compound & space group & theory & relative energy E_rel (reference: Pm3̄n structure) [meV atom⁻¹] \\
\hline
hcp Co & P63/mmc & EAM (force field) & -163.9 \\
cubic Ta & No. 225 & MACE-MPA-0 (machine-learned potential) & 261.0 \\
hexagonal W & No. 194 & EAM (force field) & 1.85 \\